Relaxed structures from a DFT study of Si on Ga's site at the As core of the Lomer edge dislocation in GaAs (F-43m)

They can include metastable forms and reference structures, such as a clean host or a free molecule. Learned potentials proposed many of the starting structures, and made any amorphous part.

The defect in the dipole's cell (As280Ga279Si, charge +1), relaxed in r2SCAN:
560
Lattice="19.9079 -20.1493 -2.0116 19.9108 20.1493 1.9971 0 0 16.0337" pbc="T T T"
Ga 19.953 -18.005 -0.007
As 22.044 -16.566 -0.008
As 18.075 -16.513 -0.007
Ga 24.431 -12.284 -0.009
Ga 20.439 -12.25 -0.007
Ga 16.545 -12.141 -0.004
Ga 12.625 -11.984 -0.008
As 26.511 -10.884 -0.01
As 18.531 -10.755 -0.006
As 22.452 -10.812 -0.009
As 10.617 -10.671 -0.005
As 14.633 -10.685 -0.009
Ga 8.633 -6.671 -0.002
Ga 12.597 -6.671 -0.004
Ga 16.494 -6.565 -0.005
Ga 20.363 -6.478 -0.008
Ga 24.374 -6.47 -0.009
Ga 28.467 -6.38 -0.011
Ga 32.587 -6.382 -0.012
As 10.615 -5.359 -0.003
As 6.728 -5.222 -0.003
As 14.503 -5.223 -0.004
As 18.351 -5.039 -0.007
As 22.314 -5.029 -0.008
As 26.355 -4.975 -0.01
As 34.698 -4.979 -0.012
As 30.526 -4.855 -0.01
Ga 9.398 -1.237 -0.003
Ga 11.832 -1.237 -0.003
Ga 5.554 -0.822 -0.001
Ga 15.674 -0.822 -0.006
Ga 1.542 -0.744 0
Ga 19.683 -0.745 -0.008
Ga 23.707 -0.709 -0.008
Ga 37.326 -0.702 -0.013
Ga 27.774 -0.618 -0.035
Ga 33.242 -0.633 -0.016
As 19.558 -19.405 1.998
Ga 18.294 -15.095 1.998
Ga 22.259 -15.142 1.996
As 20.329 -13.673 1.997
As 24.346 -13.737 1.995
As 16.478 -13.52 1.999
Ga 18.528 -9.361 1.998
Ga 22.453 -9.367 1.996
Ga 26.499 -9.394 1.994
Ga 10.616 -9.327 2.001
Ga 14.623 -9.335 1.996
As 8.606 -8.016 2.001
As 12.624 -8.015 1.999
As 16.575 -7.936 1.997
As 20.469 -7.9 1.997
As 24.463 -7.928 1.995
As 28.512 -7.874 1.994
Ga 10.615 -4.027 2.001
Ga 6.846 -3.862 2.002
Ga 14.384 -3.863 2
Ga 18.155 -3.627 1.997
Ga 22.123 -3.599 1.996
Ga 26.22 -3.51 1.987
Ga 34.839 -3.523 1.992
Ga 30.534 -3.357 1.989
As 8.791 -2.51 2.001
As 12.439 -2.512 2.001
As 5.121 -2.213 2.003
As 16.108 -2.213 1.998
As 20.044 -2.149 1.997
As 24.052 -2.118 1.997
As 36.996 -2.119 1.992
As 28.227 -1.999 1.98
As 32.834 -2.023 1.992
Ga 8.183 1.91 2.002
Ga 13.046 1.91 1.999
Ga 4.055 2.097 2.004
Ga 17.174 2.097 1.998
Ga 21.182 2.142 1.999
Ga 25.113 2.203 2.007
Ga 35.929 2.204 1.994
Ga 28.783 2.708 2.001
Ga 32.264 2.681 1.999
As 10.615 3.107 2
As 6.24 3.467 2.002
As 14.99 3.466 1.999
As 19.094 3.582 1.998
As 23.06 3.634 2
As 26.754 3.932 2.004
As 34.285 3.93 1.994
As 30.532 4.278 2.006
Ga 8.6 7.717 2.001
Ga 12.635 7.716 1.999
Ga 16.713 7.863 1.998
Ga 20.705 7.897 1.996
Ga 24.605 8 1.991
Ga 28.512 8.181 2.003
As 10.617 9.242 2
As 14.632 9.263 1.999
As 18.692 9.333 1.997
As 22.617 9.388 1.991
As 26.503 9.472 1.994
Ga 24.646 13.587 1.995
Ga 16.771 13.676 1.999
Ga 20.778 13.671 1.997
As 18.827 15.12 1.997
As 22.788 15.112 1.996
Ga 19.954 -18.004 4.001
As 22.046 -16.566 4
As 18.077 -16.512 4.001
Ga 24.431 -12.283 4
Ga 20.441 -12.249 4.001
Ga 16.546 -12.141 4.003
Ga 12.632 -11.973 4.004
As 26.511 -10.883 3.999
As 18.532 -10.755 4.002
As 22.454 -10.811 4
As 10.616 -10.672 4.005
As 14.639 -10.678 4.003
Ga 8.633 -6.673 4.006
Ga 12.597 -6.673 4.004
Ga 16.493 -6.568 4.003
Ga 20.364 -6.477 4
Ga 24.378 -6.464 3.997
Ga 28.469 -6.376 3.996
Ga 32.585 -6.378 3.996
As 10.615 -5.361 4.005
As 6.728 -5.224 4.005
As 14.502 -5.224 4.004
As 18.351 -5.04 4.001
As 22.315 -5.028 4
As 26.359 -4.966 3.994
As 34.697 -4.976 3.996
As 30.526 -4.849 3.995
Ga 9.399 -1.237 4.005
Ga 11.832 -1.238 4.005
Ga 5.555 -0.822 4.007
Ga 15.672 -0.822 4.002
Ga 1.545 -0.744 4.008
Ga 19.683 -0.745 4.001
Ga 23.716 -0.7 4.001
Ga 37.332 -0.701 3.996
Ga 27.808 -0.62 3.997
Ga 33.244 -0.623 3.997
As 7.75 0.53 4.006
As 13.479 0.53 4.003
As 3.679 0.694 4.008
As 17.55 0.694 4.001
As 21.579 0.743 4.002
As 25.614 0.815 4.003
As 35.435 0.816 3.996
As 29.283 1.339 3.987
As 31.771 1.339 3.996
Ga 10.616 4.633 4.005
Ga 6.402 4.91 4.006
Ga 14.829 4.909 4.003
Ga 18.88 5.007 4.002
Ga 22.844 5.054 4.003
Ga 26.675 5.314 4.008
Ga 34.375 5.306 3.999
Ga 30.527 5.586 4.009
As 8.581 6.214 4.005
As 12.651 6.213 4.004
As 16.793 6.411 4.003
As 20.81 6.475 4.002
As 24.66 6.63 4
As 28.515 6.838 4.001
As 32.538 6.837 3.998
Ga 10.618 10.746 4.004
Ga 14.645 10.753 4.003
Ga 18.691 10.779 4.002
Ga 22.616 10.785 3.997
Ga 26.515 10.819 4
As 16.681 12.217 4.003
As 20.675 12.245 3.999
As 24.564 12.217 3.999
As 12.632 12.273 4.004
Ga 22.985 16.524 4.001
Ga 19.018 16.55 4.002
As 21.096 18 4.001
As 19.558 -19.405 6.005
Ga 18.294 -15.096 6.005
Ga 22.259 -15.142 6.005
As 20.329 -13.673 6.005
As 24.346 -13.737 6.004
As 16.477 -13.52 6.007
Ga 18.529 -9.361 6.006
Ga 22.455 -9.364 6.004
Ga 26.5 -9.392 6.003
Ga 10.616 -9.327 6.008
Ga 14.623 -9.335 6.01
As 8.607 -8.016 6.011
As 12.624 -8.015 6.009
As 16.575 -7.936 6.009
As 20.469 -7.9 6.005
As 24.466 -7.923 6.003
As 28.512 -7.871 6.002
Ga 10.615 -4.027 6.008
Ga 6.846 -3.862 6.009
Ga 14.384 -3.863 6.008
Ga 18.154 -3.627 6.005
Ga 22.123 -3.597 6.004
Ga 26.218 -3.517 6.002
Ga 34.838 -3.522 6
Ga 30.531 -3.359 6.001
As 8.791 -2.51 6.008
As 12.439 -2.512 6.009
As 5.122 -2.213 6.011
As 16.108 -2.214 6.006
As 20.043 -2.15 6.005
As 24.053 -2.118 6.004
As 36.997 -2.12 5.999
As 28.222 -2.019 6.001
As 32.834 -2.023 6
Ga 8.183 1.91 6.011
Ga 13.046 1.91 6.007
Ga 4.056 2.098 6.012
Ga 17.173 2.097 6.005
Ga 21.182 2.145 6.005
Ga 25.117 2.207 6.004
Ga 35.931 2.206 5.999
Ga 28.79 2.682 6.002
Ga 32.263 2.679 6
As 10.615 3.107 6.009
As 6.241 3.468 6.011
As 14.989 3.466 6.007
As 19.092 3.583 6.006
As 23.06 3.636 6.005
As 26.766 3.928 6.003
As 34.285 3.929 6
As 30.527 4.272 6.002
Ga 8.6 7.718 6.01
Ga 12.633 7.717 6.008
Ga 16.71 7.864 6.007
Ga 20.701 7.899 6.005
Ga 24.594 8.012 6.004
Ga 28.51 8.178 6.003
As 10.617 9.244 6.009
As 14.63 9.265 6.008
As 18.688 9.335 6.007
As 22.608 9.396 6.004
As 26.502 9.472 6.004
Ga 24.646 13.585 6.004
Ga 16.77 13.678 6.007
Ga 20.779 13.669 6.006
As 18.828 15.118 6.006
As 22.788 15.111 6.005
Ga 19.952 -18.005 8.009
As 22.044 -16.566 8.009
As 18.075 -16.513 8.009
Ga 24.431 -12.284 8.008
Ga 20.44 -12.249 8.009
Ga 16.545 -12.141 8.01
Ga 12.625 -11.984 8.016
As 26.511 -10.883 8.006
As 18.531 -10.754 8.011
As 22.453 -10.811 8.007
As 10.617 -10.671 8.014
As 14.633 -10.685 8.016
Ga 8.633 -6.671 8.013
Ga 12.597 -6.671 8.012
Ga 16.495 -6.565 8.012
Ga 20.364 -6.477 8.009
Ga 24.378 -6.464 8.009
Ga 28.469 -6.375 8.007
Ga 32.585 -6.378 8.006
As 10.615 -5.359 8.013
As 6.728 -5.222 8.014
As 14.503 -5.223 8.012
As 18.352 -5.038 8.01
As 22.315 -5.028 8.008
As 26.359 -4.966 8.011
As 34.697 -4.976 8.005
As 30.526 -4.849 8.007
Ga 9.399 -1.237 8.012
Ga 11.832 -1.238 8.013
Ga 5.555 -0.822 8.015
Ga 15.672 -0.822 8.01
Ga 1.545 -0.744 8.016
Ga 19.683 -0.745 8.009
Ga 23.716 -0.7 8.006
Ga 37.331 -0.701 8.002
Ga 27.808 -0.62 8.006
Ga 33.244 -0.623 8.004
As 7.75 0.53 8.015
As 13.479 0.53 8.011
As 3.679 0.694 8.016
As 17.55 0.694 8.009
As 21.578 0.743 8.007
As 25.614 0.815 8.005
As 35.435 0.816 8.001
As 29.283 1.339 8.017
As 31.771 1.339 8.006
Ga 10.616 4.633 8.013
Ga 6.403 4.91 8.015
Ga 14.829 4.909 8.011
Ga 18.88 5.007 8.01
Ga 22.844 5.054 8.006
Ga 26.675 5.313 7.997
Ga 34.375 5.306 8.002
Ga 30.527 5.586 7.995
As 8.581 6.214 8.014
As 12.651 6.213 8.012
As 16.793 6.411 8.011
As 20.81 6.475 8.009
As 24.66 6.63 8.007
As 28.515 6.838 8.005
As 32.538 6.837 8.005
Ga 10.617 10.748 8.013
Ga 14.644 10.755 8.012
Ga 18.691 10.78 8.012
Ga 22.616 10.786 8.012
Ga 26.515 10.819 8.007
As 16.681 12.219 8.012
As 20.674 12.246 8.012
As 24.564 12.217 8.009
As 12.631 12.276 8.013
Ga 22.985 16.524 8.009
Ga 19.019 16.55 8.01
As 21.097 18 8.009
As 19.552 -19.406 10.014
Ga 18.292 -15.097 10.013
Ga 22.257 -15.143 10.013
As 20.328 -13.673 10.013
As 24.345 -13.737 10.012
As 16.478 -13.518 10.015
Ga 18.529 -9.361 10.014
Ga 22.453 -9.367 10.012
Ga 26.499 -9.394 10.011
Ga 10.616 -9.324 10.016
Ga 14.624 -9.332 10.015
As 8.606 -8.012 10.018
As 12.624 -8.013 10.016
As 16.576 -7.934 10.016
As 20.469 -7.9 10.013
As 24.463 -7.928 10.011
As 28.512 -7.874 10.01
Ga 10.615 -4.026 10.017
Ga 6.846 -3.861 10.018
Ga 14.384 -3.862 10.017
Ga 18.155 -3.626 10.014
Ga 22.123 -3.599 10.012
Ga 26.22 -3.51 10.017
Ga 34.839 -3.523 10.01
Ga 30.533 -3.357 10.013
As 8.791 -2.51 10.017
As 12.439 -2.511 10.018
As 5.121 -2.213 10.02
As 16.108 -2.213 10.015
As 20.044 -2.149 10.014
As 24.052 -2.118 10.011
As 36.996 -2.119 10.007
As 28.226 -1.999 10.023
As 32.833 -2.023 10.009
Ga 8.183 1.91 10.019
Ga 13.046 1.91 10.015
Ga 4.055 2.097 10.021
Ga 17.174 2.097 10.013
Ga 21.182 2.142 10.01
Ga 25.112 2.203 10.002
Ga 35.929 2.204 10.004
Ga 28.783 2.707 10.002
Ga 32.264 2.681 10.003
As 10.615 3.107 10.017
As 6.24 3.467 10.019
As 14.99 3.466 10.015
As 19.094 3.582 10.013
As 23.06 3.634 10.01
As 26.754 3.932 10.001
As 34.286 3.931 10.007
As 30.532 4.278 9.998
Ga 8.6 7.718 10.018
Ga 12.634 7.717 10.017
Ga 16.712 7.863 10.016
Ga 20.705 7.897 10.014
Ga 24.605 8 10.016
Ga 28.512 8.18 10.002
As 10.617 9.243 10.017
As 14.632 9.264 10.016
As 18.692 9.333 10.016
As 22.617 9.388 10.017
As 26.503 9.472 10.013
Ga 24.646 13.587 10.012
Ga 16.77 13.678 10.016
Ga 20.778 13.672 10.015
As 18.827 15.12 10.015
As 22.788 15.112 10.014
Ga 19.948 -18.006 12.018
As 22.04 -16.566 12.017
As 18.068 -16.514 12.018
Ga 20.439 -12.25 12.017
Ga 24.431 -12.284 12.016
Ga 16.545 -12.141 12.019
Ga 12.629 -11.972 12.021
As 26.511 -10.884 12.015
As 18.531 -10.754 12.019
As 22.452 -10.812 12.016
As 10.617 -10.666 12.021
As 14.637 -10.679 12.02
Ga 8.633 -6.67 12.023
Ga 12.597 -6.67 12.02
Ga 16.494 -6.565 12.02
Ga 20.363 -6.477 12.017
Ga 24.373 -6.47 12.015
Ga 28.467 -6.38 12.015
Ga 32.587 -6.382 12.014
As 10.615 -5.358 12.022
As 6.727 -5.221 12.022
As 14.503 -5.223 12.021
As 18.352 -5.039 12.018
As 22.314 -5.029 12.016
As 26.355 -4.975 12.014
As 34.698 -4.979 12.012
As 30.526 -4.855 12.013
Ga 9.398 -1.236 12.021
Ga 11.832 -1.237 12.022
Ga 5.554 -0.822 12.024
Ga 15.674 -0.822 12.019
Ga 1.542 -0.744 12.025
Ga 19.683 -0.745 12.018
Ga 23.707 -0.709 12.015
Ga 37.325 -0.702 12.011
Ga 27.773 -0.617 12.037
Ga 33.241 -0.633 12.017
As 7.749 0.53 12.023
As 13.48 0.53 12.019
As 3.676 0.694 12.025
As 17.552 0.694 12.017
As 21.581 0.742 12.015
As 25.604 0.813 12.008
As 35.425 0.818 12.01
As 31.774 1.349 12.02
Ga 10.617 4.632 12.022
Ga 6.402 4.909 12.023
Ga 14.833 4.908 12.02
Ga 18.887 5.004 12.019
Ga 22.853 5.047 12.015
Ga 26.7 5.304 11.998
Ga 34.378 5.307 12.006
Ga 30.513 5.584 11.989
As 8.581 6.213 12.022
As 12.653 6.212 12.021
As 16.799 6.409 12.02
As 20.819 6.471 12.019
As 24.676 6.615 12.027
As 28.516 6.849 12.016
As 32.531 6.826 12.024
Ga 10.618 10.746 12.022
Ga 14.645 10.753 12.021
Ga 18.692 10.779 12.02
Ga 22.615 10.788 12.017
Ga 26.516 10.822 12.015
As 16.681 12.217 12.02
As 20.674 12.247 12.019
As 24.564 12.218 12.016
As 12.632 12.273 12.02
Ga 22.985 16.524 12.018
Ga 19.018 16.551 12.019
As 21.096 18.001 12.018
As 29.27 1.374 12.056
As 19.553 -19.406 14.023
Ga 18.292 -15.097 14.023
Ga 22.257 -15.143 14.021
As 20.327 -13.674 14.021
As 24.345 -13.738 14.02
As 16.478 -13.518 14.024
Ga 18.528 -9.361 14.023
Ga 22.452 -9.367 14.02
Ga 26.499 -9.395 14.019
Ga 10.615 -9.324 14.027
Ga 14.624 -9.332 14.024
As 8.606 -8.012 14.027
As 12.624 -8.013 14.025
As 16.576 -7.934 14.024
As 20.469 -7.9 14.022
As 24.463 -7.928 14.02
As 28.512 -7.876 14.019
Ga 10.615 -4.026 14.026
Ga 6.846 -3.861 14.027
Ga 14.384 -3.862 14.025
Ga 18.154 -3.627 14.022
Ga 22.119 -3.601 14.021
Ga 26.207 -3.526 14.019
Ga 34.841 -3.528 14.017
Ga 30.537 -3.37 14.018
As 8.791 -2.51 14.026
As 12.439 -2.511 14.026
As 5.121 -2.213 14.028
As 16.107 -2.213 14.023
As 20.042 -2.149 14.022
As 24.049 -2.12 14.021
As 36.995 -2.119 14.016
As 28.215 -2.028 14.018
As 32.831 -2.031 14.017
Ga 8.182 1.91 14.027
Ga 13.052 1.91 14.024
Ga 4.052 2.097 14.029
Ga 17.188 2.097 14.022
Ga 21.211 2.142 14.022
Ga 25.142 2.178 14.021
Ga 35.921 2.202 14.016
Si 28.844 2.702 14.02
Ga 32.284 2.669 14.019
As 10.617 3.107 14.026
As 6.238 3.467 14.027
As 14.999 3.465 14.024
As 19.113 3.58 14.023
As 23.1 3.634 14.022
As 26.834 3.891 14.02
As 34.285 3.942 14.017
As 30.52 4.262 14.02
Ga 8.6 7.717 14.026
Ga 12.635 7.716 14.025
Ga 16.713 7.862 14.024
Ga 20.706 7.896 14.022
Ga 24.601 8.009 14.02
Ga 28.512 8.187 14.019
As 10.618 9.242 14.025
As 14.633 9.263 14.024
As 18.692 9.333 14.023
As 22.614 9.392 14.021
As 26.503 9.476 14.02
Ga 24.646 13.588 14.02
Ga 16.771 13.677 14.024
Ga 20.778 13.672 14.023
As 18.827 15.12 14.023
As 22.788 15.112 14.022
As 7.749 0.53 16.032
As 13.48 0.53 16.029
As 3.676 0.694 16.034
As 17.552 0.694 16.027
As 21.581 0.742 16.028
As 25.605 0.813 16.033
As 35.426 0.818 16.022
As 31.773 1.348 16.016
As 29.27 1.374 15.982
Ga 10.617 4.632 16.03
Ga 6.402 4.909 16.032
Ga 14.833 4.908 16.028
Ga 18.887 5.004 16.026
Ga 22.853 5.047 16.028
Ga 26.7 5.305 16.042
Ga 34.379 5.307 16.028
Ga 30.513 5.585 16.05
As 8.582 6.213 16.03
As 12.653 6.212 16.029
As 16.799 6.409 16.027
As 20.819 6.471 16.026
As 24.676 6.615 16.013
As 28.516 6.849 16.023
As 32.532 6.826 16.012
Ga 10.618 10.745 16.03
Ga 14.646 10.752 16.028
Ga 18.692 10.779 16.027
Ga 22.616 10.788 16.025
Ga 26.516 10.822 16.026
As 16.682 12.217 16.028
As 20.674 12.247 16.026
As 24.564 12.218 16.024
As 12.632 12.272 16.029
Ga 22.985 16.524 16.026
Ga 19.018 16.551 16.027
As 21.095 18.001 16.026
